## cubic Cs2NaFeCl6
GGA-PBEsol results
softest optical mode frequency at q = 0 (negative if unstable): 47.44 cm-1

## Rb-Mg-Bi compound RbMgBi (P4/nmm)
GGA-PBEsol results
volume per atom: 35.1 A^3/atom

## V-Ni compound VNi (P4/mmm)
GGA-PBEsol results
bulk modulus K: 227 GPa

## GdOH (P4/nmm)
DD-RSH-CAM results
theoretical E_gap: 2.93 eV

## Ti-Cu compound TiCu (Pmma)
PET-OMat-S (machine-learned potential) results
remark: doubtful: it relaxed to a cell whose proportions differ from the given one's by over 8%
bulk modulus K: 122 GPa

## MgCdSTe (R3m)
GGA-PBEsol results
bulk modulus K: 45 GPa

## cesium tin antimonide Cs2SnSb2 (Ibam)
PET-OMAD-S (machine-learned potential) results
VRH shear modulus G: 5.39 GPa
VRH-averaged elastic modulus E: 14.20 GPa
νH: 0.318
longitudinal wave velocity of the polycrystalline aggregate: 2.100 km s⁻¹
transverse sound velocity vt of the polycrystalline aggregate: 1.085 km s⁻¹
Debye temperature ΘD from the average sound velocity: 101.3 K

## LiBaOH (P4/nmm)
r2SCAN meta-GGA results
static k value: 20.4

## hafnium niobium nitride HfNb2N (P4/nmm), biaxial ε∥ = +1%, (001) plane
HSE06 hybrid DFT results
softest optical mode frequency at q = 0 (negative if unstable): 77.25 cm-1

## AgCN (R3m)
HSE06+D3 results
theoretical E_gap: 4.69 eV

## L12 VPd3
r2SCAN meta-GGA results
remark: not the ground state
lattice parameter a: 3.877 angstrom
density: 10.55 g cm⁻³
average nearest-neighbour interatomic distance: 2.741 angstrom
shortest Pd–X distance (X in the first shell): 2.741 angstrom
maximum distance from Pd to its first-shell neighbors: 2.741 angstrom

## barium calcium gold arsenide BaCaAuAs (F-43m)
SevenNet-l3i5 (machine-learned potential) results
volume per atom: 28.6 A^3/atom